Computed values

compound & space group & system & method & remark & result \\
\hline
amorphous SiO2 with 4.1 OH per nm² & - & band of the antisymmetric C-H stretch of CH3 bonded to C (mixed with the antisymmetric C-H stretch of CH3 bonded to N; 3 modes per cell) at the reacting site before the step (O)2Hf(NEtMe)2* + H2O → (O)2Hf(NEtMe)(OH)* + HNEtMe (earlier: Hf(NEtMe)4 binds at O-H and loses NEtMe as HNEtMe, then the grafted group loses NEtMe as HNEtMe to another O-H), 1.5 nm² cell & rev-vdW-DF2 & one small patch, and a learned potential made the glass & mean length of the stretching bonds 1.101 Å \\
a-Ga-Zn-O (cation ratio Ga:Zn = 5:1) & - & O atom (neighbours Ga at 1.84 Å (which has 4 O), Ga at 1.85 Å (4 O), Zn at 2.10 Å (4 O)), defect-free, quenched sample 2, 1 eV broadening, energy scale calibrated to ZnO's measured peak & r²SCAN with half a core hole & such values missed their lab check; a learned potential made the glass & onset of the O K-edge absorption (where the cross-section reaches 0.25 Mb) 532.73 eV; centroid of the O K-edge absorption (over 528 to 548 eV) 539.05 eV; peak energy of the O K-edge absorption (1st of 3 peaks) 535.0 eV; peak energy of the O K-edge absorption (2nd of 3 peaks) 537.5 eV; peak energy of the O K-edge absorption (3rd of 3 peaks) 543.2 eV \\
β-phase Si$_3$N$_4$ (0001) surface with areal densities of 6.0 NH$_2$/nm² and 6.0 NH/nm² & - & band of the rock of NH2 bonded to Si (mixed with the motion of the slab's own bonds; Si-N stretch of NH2 bonded to Si; the higher in wavenumber of 2 such; 5 modes per cell) at the reacting site before the step N-MoF5* + N2H4 → N-MoF4(NHNH2)* + HF (earlier: MoF6 binds at N-H and loses F as HF; one surface proton had also moved), 1.5 nm² cell & r²SCAN+rVV10 & - & share of the named motion in the band 68 % \\
wurtzite AlN & P6$_3$mc, No. 186 & (Ti$_{Al}$–Sc$_{Al}$) defect complex, charge 0, spin 1/2, about Cs symmetry, nucleus: Sc with 4 N at 2.03 to 2.09 Å, part of the defect, 3.12 Å from the atom with the most spin & DD-PBE0 on HSE06 geometries & transition-metal guests' couplings missed their lab check & isotropic ⁴⁵Sc hyperfine coupling a -5.71 MHz; axial ⁴⁵Sc hyperfine coupling b (A∥ = a + 2b) 2.53 MHz \\
monoclinic ZrO2 & P21/c & Cl on O's site next to interstitial O, charge +1, at a 3-fold site of O, C1 symmetry & HSE06 at r²SCAN's lattice & - & bond length O-O (at the defect) 1.451 Å \\
gaseous S(OMe)2 & - & name: dimethoxosulfur & G0W0@ωB97X-D3(BJ)//ωB97X-D3(BJ) & - & binding energy of occupied level 1 (counted from the highest, with levels of like energy grouped) 8.8 eV; binding energy of occupied level 2 (counted from the highest, with levels of like energy grouped) 11.3 eV; binding energy of occupied level 3 (counted from the highest, with levels of like energy grouped) 11.3 eV; binding energy of occupied level 4 (counted from the highest, with levels of like energy grouped) 13.2 eV; binding energy of occupied level 5 (counted from the highest, with levels of like energy grouped) 14.6 eV; binding energy of occupied level 6 (counted from the highest, with levels of like energy grouped) 15.7 eV \\
otherwise H-covered Si(001)-2×1 & - & reaction GeCl3* + H* → GeCl2* + HCl(g) (elimination from an adsorbed fragment; the group's Cl leaves with the other site's H) at neighbouring atoms of two dimers in one row (Ge-GeCl3 and Ge-H), 2.36 nm² cell & rev-vdW-DF2//r²SCAN+rVV10 & not checked against measurements; its electronic state is in doubt & activation barrier 1.82 eV \\
La at the Σ5 (310)[001] symmetric tilt grain boundary in bcc Mo & - & substituting for Mo 1.2 Å from the boundary plane, one solute atom per 0.78 nm² & r²SCAN & this method missed its lab check & segregation energy from a substitutional site in bulk Mo (negative if bound) -1.29 eV \\
monoclinic HfO2 & P21/c & La on Hf's site next to Zr on Hf's site, net spin 1 μB at charge 0 and 0 μB at charge -1 & r²SCAN & the host also self-traps holes; from an extrapolated curve; such barriers missed their lab check, and real ones can be far lower & classical capture barrier from the configuration-coordinate curves (hole capture at charge -1) 0.12 eV; Marcus capture barrier (hole capture at charge -1) 0.16 eV \\
zinc-blende InP & - & Pd$_{i}$, in the lowest form on its migration path & r²SCAN & this method missed its lab check & relaxation volume (charge 0) 9.8 Å³ \\
decomposition of surface-bound CH$_3$OH to surface-bound CH$_3$O and H on Ru(10$\bar{1}$5) with 8.9 coadsorbed O atoms per nm² & - & 1.35 nm² cell & harmonic transition-state theory on rev-vdW-DF2 & this method missed its lab check on clean surfaces' barriers; the layer rearranges into a higher form than its reference, and a lower one may exist; the search may have missed a lower arrangement of the layer & log10 of the forward rate constant in s⁻¹ (200 °C) 0.6; log10 of the forward rate constant in s⁻¹ (300 °C) 2.9; log10 of the forward rate constant in s⁻¹ (400 °C) 4.5; log10 of the backward rate constant in s⁻¹ (300 °C, per site at unit coverages) 4.5 \\
wurtzite GaN & P63mc & Cd on Ga's site next to Mg on Ga's site, charge 0, spin 1, about Cs symmetry, nucleus: Ga with 4 N at 1.90 to 1.95 Å, 3.98 Å from the atom with the most spin, mean of 2 alike & DD-PBE0 on HSE06 geometries & the isotropic part lacks core polarization & isotropic ⁶⁹Ga hyperfine coupling a -40.7 MHz; axial ⁶⁹Ga hyperfine coupling b (A∥ = a + 2b) 1.15 MHz \\